Computed values

* low-density non-crystalline InGaZnO4 (mass density 4.75 g/cm³), O atom (neighbours Zn at 1.91 Å (which has 4 O), Zn at 1.96 Å (4 O), In at 2.09 Å (5 O)), defect-free, quenched sample 2, 1 eV broadening, energy scale calibrated to ZnO's measured peak: LAK with a full core hole on r2SCAN geometries (remark: such values missed their lab check; a learned potential made the glass) rising-edge energy at 0.25 Mb in the O K-edge absorption spectrum 531.23 eV, O K-edge absorption centroid position in the 528–548 eV window 538.34 eV, location of the 1st of 2 maxima in the O K-edge absorption cross-section 534.5 eV, energy of the 2nd of 2 maxima in the oxygen K-edge X-ray absorption spectrum 540.2 eV